Calculated properties

dehydrated a-SiO2 surface carrying free OH groups (1.4 per nm²) alongside strained, exposed Si atoms, C atom (bonded to 2 H and 2 C; C-C 1.51 to 1.53 Å) of intact adsorbed BuOH, coverage 0.69 per nm²; r2SCAN on r2SCAN+rVV10 geometries (remark: one small patch, and a learned potential made the glass; the surface is metastable, as it has a lower form); Bader charge of C (ground state): 0.01 e; Bader charge of C (with the core hole, counting its charge): -1.06 e; adsorbate's gain of Bader electrons with the core hole (which overstates the charge transfer): 0.08